First-principles data

[rVV10] Sn2NbS3Te2Se (No. 8): density of states N(E) averaged over approximately E_F ± 0.2 eV = 0.319 states/eV per atom
[HSE06] 211 MAX phase AlHf2C: formation energy = -0.8 eV/atom